r²SCAN predicts that Rb2MnBr4 (space group No. 69) (+2% uniaxial strain along [001], other dimensions held) has a mean nearest-neighbour distance of 2.922 Å, a smallest first-neighbour distance of bromine of 2.666 Å and a maximum distance from Br to its first-shell neighbors of 2.701 Å.
r²SCAN predicts that Ir5Pd (space group No. 123) (on the lattice of Pt5Pd) has a mean nearest-neighbour distance of 2.733 Å and an average Ir-site bond length (12 nearest neighbors) of 2.772 Å.
GGA-PBEsol predicts that Co5Cu3 (space group No. 166) (+2.25% biaxial strain in the (0001) plane, other dimensions held) has a mean nearest-neighbour distance of 2.499 Å, a smallest first-neighbour distance of cobalt of 2.499 Å and a maximum distance from Co to its first-shell neighbors of 2.528 Å.
r²SCAN predicts that SrNiCoSn2 (space group No. 129) (on the lattice of SrNiIrSn2) has a mean nearest-neighbour distance of 2.773 Å and an average Co-site bond length (5 nearest neighbors) of 2.638 Å.
HSE06+D3 gives yttrium oxide bromide (space group No. 166) (on the lattice of YOCl) a mean nearest-neighbour distance of 2.460 Å and an average Br-site bond length (3 nearest neighbors) of 2.885 Å.
GGA-PBEsol gives LaBi4ScO9 (space group Cm) (on the lattice of LaY4ScO9) a mean nearest-neighbour distance of 2.210 Å and a d_avg (Bi site to first-shell neighbours) of 2.403 Å.
r²SCAN predicts that FeTlO3 (space group No. 148) (+2.25% shear strain between [1-100] and [11-20]) has a mean nearest-neighbour distance of 1.953 Å, a smallest first-neighbour distance of iron of 1.839 Å and a maximum distance from Fe to its first-shell neighbors of 1.852 Å.
HSE gives Rb3TcO4 (space group I-42m) (+2% uniaxial strain along [100], other dimensions held) a mean nearest-neighbour distance of 2.189 Å, a smallest first-neighbour distance of rubidium of 2.789 Å and a maximum distance from Rb to its first-shell neighbors of 2.950 Å.
GGA-PBEsol gives FeCo7 (space group Fm-3m) (+2% biaxial strain in the (001) plane, other dimensions held) a mean nearest-neighbour distance of 2.482 Å, a smallest first-neighbour distance of iron of 2.482 Å and a maximum distance from Fe to its first-shell neighbors of 2.506 Å.
GGA-PBEsol gives MnCo7 (space group No. 225) (+1% biaxial strain in the (110) plane, other dimensions held) a mean nearest-neighbour distance of 2.458 Å, a smallest first-neighbour distance of manganese of 2.458 Å and a maximum distance from Mn to its first-shell neighbors of 2.483 Å.
HSE06+D3 predicts that (pentafluorophenyl)silver(I) (space group No. 63) (+3.38% shear strain between [001] and [100]) has a mean nearest-neighbour distance of 1.415 Å, a smallest first-neighbour distance of fluorine of 1.330 Å and a maximum distance from F to its first-shell neighbors of 1.345 Å.
r²SCAN gives Ir4Au5Ni (space group No. 123) (on the lattice of Ir4Rh5Ni) a mean nearest-neighbour distance of 2.649 Å and an average Au-site bond length (12 nearest neighbors) of 2.685 Å.
r²SCAN gives titanium(II) selenide (space group No. 194) (on the lattice of TiPo) a mean nearest-neighbour distance of 2.888 Å and an average Se-site bond length (6 nearest neighbors) of 2.888 Å.
r²SCAN predicts that Co6Ag (space group No. 12) (on the lattice of Co6Cu) has a mean nearest-neighbour distance of 2.397 Å and an average Ag-site bond length (12 nearest neighbors) of 2.560 Å.
r²SCAN gives Y2ZrIr3 (space group No. 123) (+2% biaxial strain in the (001) plane, other dimensions held) a mean nearest-neighbour distance of 2.906 Å, a smallest first-neighbour distance of zirconium of 2.836 Å and a maximum distance from Zr to its first-shell neighbors of 2.836 Å.
r²SCAN gives Cd2Sn2AsSb3 (space group No. 5) (-2.25% biaxial strain in the (100) plane, other dimensions held) a mean nearest-neighbour distance of 2.680 Å, a smallest first-neighbour distance of arsenic of 2.620 Å and a maximum distance from As to its first-shell neighbors of 2.624 Å.
r²SCAN gives AlIn2N2P (space group No. 156) (+2.25% shear strain between [11-20] and [1-100]) a mean nearest-neighbour distance of 2.097 Å, a smallest first-neighbour distance of aluminum of 1.860 Å and a maximum distance from Al to its first-shell neighbors of 2.148 Å.
r²SCAN gives dimolybdenum nitride (space group No. 141) (+1.2% shear strain between [110] and [001]) a mean nearest-neighbour distance of 2.092 Å, a smallest first-neighbour distance of nitrogen of 2.092 Å and a maximum distance from N to its first-shell neighbors of 2.133 Å.
r²SCAN gives HgO (space group Pm-3m) (on the lattice of CdO) a mean nearest-neighbour distance of 2.511 Å and an average Hg-site bond length (8 nearest neighbors) of 2.511 Å.
r²SCAN gives KAg3CdC6N6 (space group No. 149) (+1.5% biaxial strain in the (0001) plane, other dimensions held) a mean nearest-neighbour distance of 1.492 Å, a smallest first-neighbour distance of nitrogen of 1.166 Å and a maximum distance from N to its first-shell neighbors of 1.166 Å.
HSE gives KNaCdSnS4 (space group No. 82) (+0.75% shear strain between [100] and [001]) a mean nearest-neighbour distance of 2.562 Å, a smallest first-neighbour distance of sodium of 2.798 Å and a maximum distance from Na to its first-shell neighbors of 2.803 Å.
r2SCAN+D3(BJ) predicts that chromium disulfide (space group No. 42) (on the lattice of VS2) has a mean nearest-neighbour distance of 2.314 Å and an average Cr-site bond length (6 nearest neighbors) of 2.317 Å.
r2SCAN+rVV10 predicts that HfZr4Se5Te5 (space group No. 156) (+3% uniaxial strain along [1-100], other dimensions held) has a mean nearest-neighbour distance of 2.779 Å, a smallest first-neighbour distance of tellurium of 2.871 Å and a maximum distance from Te to its first-shell neighbors of 2.950 Å.
r²SCAN gives VTa8 (space group No. 139) (on the lattice of VMo8) a mean nearest-neighbour distance of 2.679 Å and an average Ta-site bond length (8 nearest neighbors) of 2.720 Å.